Computed values

Compound  Case  Theory  Remark  Result
clean α-Al2O3(0001)  N atom (bonded to 2 H and C, and to Al of the surface) of intact adsorbed MeNH2, surface concentration Γ = 0.73 nm⁻²  r²SCAN ΔSCF on r²SCAN+rVV10 geometries  not checked against measurements  core-level N 1s binding-energy shift (relative to N bonded to 2 H and C in gaseous MeNH2) 1.67 eV; initial-state part of the N 1s shift (relative to N bonded to 2 H and C in gaseous MeNH2) 2.79 eV; final-state (screening) part of the N 1s shift (relative to N bonded to 2 H and C in gaseous MeNH2) -1.12 eV
sinoite (disilicon dinitride oxide)  substitutional vanadium impurity at the Si site, charge +1, atom: N with 2 Si at 1.76 Å and 1 V at 1.77 Å, 1.8 Å from the defect  r²SCAN ΔSCF  such values missed their lab check  N 1s core-level shift relative to the perfect crystal 0.85 eV; initial-state term of ΔEB(N 1s) (defective minus perfect crystal) 1.60 eV; final-state contribution to the N 1s core-level shift relative to the perfect crystal -0.75 eV
α-cristobalite SiO2(101) surface with 4.9 single silanol groups per nm²  N atom (in CH5GaN; bonded to 2 H and Ga; accepting an H bond from O) of the adsorbed product of the step O-GaMe2* + NH3 → O-GaMe(NH2)* + CH4 (earlier: GaMe3 binds at O-H and loses Me as CH4), surface concentration Γ = 0.61 nm⁻²  PBEsol ΔSCF on r²SCAN+rVV10 geometries  not checked against measurements; the product may have lower forms  N 1s binding energy shift relative to N bonded to 3 H in gas-phase NH3 -1.01 eV
β-Si3N4 (0001) facet functionalized with NH2 at 6.0/nm² and NH at 6.0/nm²  N atom (in C4H13N2Si; bonded to 2 C and Si) of the adsorbed product of the step N-SiH2(NEt2)* + NH2 → N-SiH(NH2)(NEt2)* + H (earlier: SiH2(NEt2)2 binds at N-H and loses NEt2 as HNEt2), surface concentration Γ = 0.67 nm⁻²  r²SCAN ΔSCF on r²SCAN+rVV10 geometries  not checked against measurements; the product may have lower forms  N 1s ΔEB vs. gas-phase BDEAS N bonded to 2 C and Si -1.04 eV; initial-state part of the N 1s shift (relative to N bonded to 2 C and Si in gaseous SiH2(NEt2)2) -0.27 eV; final-state (screening) part of the N 1s shift (relative to N bonded to 2 C and Si in gaseous SiH2(NEt2)2) -0.77 eV